ωB97M-V/SMD//B3LYP-D4 predicts that the intermediate for V-O bond breaking in V$_{2}$O$_{5}$ wet etching by aqueous F⁻ (cluster model VO(OH)$_{2}$-OVO(OH)$_{2}$) (3 further explicit waters, etchant at 1 mol/L, a path on which the metal first binds the new group; at this point: with the bond whole and a new group other than water on the metal) has a V-O Wiberg bond order (bond to the leaving group) of 0.76, an intrinsic atomic orbital partial charge on the central vanadium atom of 1.47 e, an IAO partial charge of the leaving oxygen atom of -0.79 e and a Wiberg bond order (WBO) of the new vanadium–fluorine bond of 0.59.